an As vacancy near the interface of Al2O3 on cation-terminated In0.5Ga0.5As(001), 1.9 Å into the In0.5Ga0.5As from interface 2, the lower cation-terminated (001) face of In0.5Ga0.5As against Al2O3, at a site bonded to 2 Ga + 2 In by HSE06 (remark: one site in one model; one charge is only metastable; includes a wider rearrangement of the stack; this method missed its lab check) => configuration-coordinate difference ΔQ between the +1 and -1 charge states 16.1 amu^½ Å
SiFI3 on Co/Si-terminated CoSi(100) by r²SCAN+rVV10//rev-vdW-DF2 (remark: the same calculation in rev-vdW-DF2 missed its lab check; the slab's lower magnetic state isn't used) => ΔE_ads (negative for stable adsorption) -3.00 eV, energy of formation from HF(g), SiH4(g), HI(g) and H2(g) -6.32 eV
TiN (space group Fm-3m, #225), fully relaxed (001)[100] shear deformation by r²SCAN => stiffness of the softest long-wavelength acoustic mode at a shear strain of 24.5% 51.7 GPa
[Ti(C5H7NO4)(OH)2(H2O)] (solvent: water), distorted octahedral, singlet, ligand bound by 1 amine N and 2 carboxyl O; ligand, in any protonation state: L-glutamate by B3LYP-D4/C-PCM with no outer waters => Ti–O(carboxyl) distance 1.980 Å, Ti–N(amine) bond length 2.271 Å, shortest Ti–O(hydroxo) bond distance 1.813 Å, longest Ti–OH bond 1.823 Å, length of the Ti–O(aqua) bond 2.125 Å
Ir(111)-(2×2) with 0.25 ML of O in fcc sites, Ru atom (in C14H17Ru; bonded to 10 C) of the adsorbed product of the step Ru(EtCp)2 → C14H17Ru* + H* (Ru(EtCp)2 dissociates at a C-H bond of an ethyl's CH3), areal coverage of 0.98 per square nanometer by r²SCAN on r²SCAN+rVV10 geometries (remark: the product may have lower forms) => ground-state QTAIM charge of Ru 0.61 e, QTAIM charge of Ru in the presence of the core hole, including the hole's charge 0.38 e, extra electrons in the adsorbate's Bader volumes with the core hole relative to the ground state (overestimate of charge transfer) 0.50
atomic fluorine adsorbed on the Al–Rh-terminated (110) surface of RhAl, most favorable site, 1.3 F atoms nm⁻² by rev-vdW-DF2 (remark: has an imaginary mode, so a lower structure may lie near) => greatest distance moved by a host atom 0.27 Å, host-lattice distortion energy E_dist 0.15 eV
corundum (Al2O3), Cu hopping between interstitial positions, path: the lowest for long-range travel, charge +2 by r²SCAN (remark: the supercell may bias an open shell's anisotropy; not checked against measurements) => lowest principal value of the migration dipole tensor, P_saddle − ⟨P_ground⟩ with the ground state averaged over its orientations (positive when it dilates the lattice) 1.7 eV, middle principal value of the elastic dipole difference between the transition state and the orientational average of the ground state, positive for expansion 5.6 eV, largest eigenvalue of ΔPij = Pij(saddle) − ⟨Pij(ground state)⟩ averaged over orientations (positive for lattice expansion) 14.6 eV
gas-phase dissociative electron attachment e⁻ + SiMe3(NHtBu) → SiMe3⁻ + NHtBu by PBE0-D3(BJ)//ωB97X-D3(BJ) (remark: not checked against measurements) => reaction threshold energy from thermochemistry at 0 K 3.43 eV
Hacac adsorbed on Al/Co-terminated CoAl(110), Hacac: acetylacetone (enol) by rev-vdW-DF2 (remark: this method missed its lab check) => ΔE_ads (negative for stable adsorption) -1.55 eV, formation energy E_f with respect to gaseous CH4, H2O and H2 3.75 eV
magnesium and niobium co-doped GaN, hexagonal BN-like polymorph with planarity enforced, 25% and 12.5% of cation sites respectively, zero stress, one Ga30Mg12Nb6N48 special quasirandom structure (SQS) by r²SCAN+rVV10 => effective coordination number of Ga 4.0, average length of bonds to Ga 1.987 Å, effective coordination number of Nb 4.2, average length of bonds to Nb 1.998 Å, effective coordination number of Mg 4.5, average length of bonds to Mg 2.097 Å
F on O's site in amorphous In-Ga-Zn oxide (In:Ga:Zn = 2:1:1), at an O site originally bonded to Ga at 1.83 Å, Ga at 1.88 Å, In at 2.12 Å, Fermi level at the conduction band minimum, against ½F2 and ½O2 by DD-PBE0 (remark: a learned potential made the glass; not checked against measurements; one site in one model) => E_form, charge state +1 -0.04 eV, E_form, charge state -1 0.99 eV
gaseous Al(C5Me5)Me2, name: dimethyl(pentamethylcyclopentadienyl)aluminium by ωB97M-V//ωB97X-D3(BJ) => energy change on structural relaxation of the cation after vertical ionization -0.33 eV
aqueous cleavage of the Ge-F bond of [GeF5-F]²⁻ by water (helped by HF), 3 additional explicit water molecules, 1 M etchant, dissociative pathway by LC-ωPBE-D3(BJ)/SMD//B3LYP-D4 (remark: this method missed its lab check; no saddle was found, so a constrained structure stands in for it; continuum solvation is poor at so high a charge) => Gibbs free energy change ΔG on going from the separated reactants to the second TS (Ge–O bond formation) at 25 °C 85.6 kJ mol⁻¹
Σ3 (112)[1-10] symmetric tilt grain boundary in rock-salt ZrN by LAK + Landauer transport (remark: the same calculation in r2SCAN missed its lab check on pure metals' clean boundaries) => AR 1.55 fΩ m², mean probability of electron backscattering at the interface 63.8 %, area-normalised Landauer conductance, G/A 0.4119 ×10¹⁵ S/m²
W/Mo(110) (single adatom, 1.5% biaxial compression) by r²SCAN+rVV10 => adatom–Mo bond length (shortest) at the most stable site 2.41 Å, height above the topmost atom of the clean surface at the most stable adsorption site 1.83 Å, Bader charge at the preferred adsorption site -0.19 e, absolute value of the Hirshfeld-projected spin moment on the adatom, most stable site 0.00 μB
unsupported (10-10) nanosheet of 6 cation layers taken from the wurtzite polymorph of AlN (P6_3mc), double-sided adsorption, 3 H2O per side per (2×1) cell of 31 Å² by one-shot HSE06 on r²SCAN+rVV10 orbitals and geometries (remark: not checked against measurements) => total energy minus the energies of bulk wurtzite (B4, P63mc) and isolated H2O at 0 K -240.0 meV per cation